First-principles data

With TM, we obtain for a gallium-for-tin substitution (next to 6 Ag and 6 Sn) in Au2Ag7Sn3 [Amm2] (on 1 of 9 sublattice sites) a N(E) within ~0.4 eV of E_F of 0.306 states/eV per atom. Calculations on the (100) face of Li2O [P4_2/mnm] (10.7 Å slab) with HSE06 yield a VBM depth below vacuum of 4.12 eV.